DFT results

[HSE06 hybrid DFT] Au3SbSe2S2 (space group C2): theoretical band gap = 1.2 eV
[r2SCAN meta-GGA] aluminium antimonate (AlSbO4) (space group #109): net magnetization = 0.0 Bohr magnetons per atom
[an optimally tuned hybrid (PBE-based, with a spin-orbit correction)] SnTiO4 (space group #113): theoretical E_g^dir − E_g (optimally tuned hybrid) = 0.00 eV
[G0W0 from r2SCAN (with r2SCAN's spin-orbit coupling added)] ZnBeGe2N4 (space group Pc): theoretical smallest direct gap from G0W0 with spin-orbit coupling = 4.25 eV, theoretical G0W0+SOC direct–fundamental gap difference = 0.00 eV
[the study of a defect (r2SCAN+rVV10, against HSE06's band edges)] Bi4Te3Se3 (space group #160), Zn at an interstitial site: E_f(defect) at E_F = (E_V + E_C)/2 for the most favorable chemical potentials = 0.45 eV, interstitial formation energy at mid-gap (elemental reference) = -0.47 eV
[r2SCAN meta-GGA] GaFe5Ge2 (space group #139): lowest energy change on exchanging the positions of two dissimilar atoms = -0.05 eV
[DD-r2SCANH with spin-orbit coupling] Ga2Ag2SeS3 (space group #5): bandgap difference (lowest direct − fundamental, DD-r2SCANH) = 0.00 eV
[r2SCAN meta-GGA] Cu3OsMg2 (space group #166), (20-25) surface: WF = 3.9 eV
[r2SCAN+rVV10] Sn4AuRb3 (space group #59), neutral vacancy on the Sn sublattice, tin-rich environment: defect formation enthalpy ΔH_f = 1.6 eV
[r2SCAN meta-GGA] UVC2 (space group Pnma), (112) surface: surface energy γ = 2.4 J/m^2
[r2SCAN meta-GGA] Ti2NbTl (space group Cmcm): calculated density = 8.93 g/cc, decomposition energy ΔE_d (compound minus competing phases) = 9 meV/atom, cohesive energy E_c = 4.52 eV per atom, DOS at the Fermi level = 0.98 per eV per atom
[r2SCAN meta-GGA] ziesite (copper divanadate), (100) surface (remark: on (100), next to Cu, O and V): r²SCAN transition state energy for dissociative chemisorption of H2 = 0.40 eV
[a fit to the RPA's screening (on r2SCAN's bands)] strontium pyroantimonate (Sr2Sb2O7) (space group #74): inverse screening length = 1.42 Å⁻¹
[DD-RSH-CAM with spin-orbit coupling] beta-potassium bismuth disulfide: theoretical DD-RSH-CAM minimum direct gap minus fundamental gap = 0.34 eV
[DD-r2SCANH with spin-orbit coupling] Be3ZnTe4 (space group #215): theoretical band gap = 2.7 eV
[r2SCAN meta-GGA] MnNb2O6 (space group Pbcn), (010) surface: surface energy γ = 1.0 J/m^2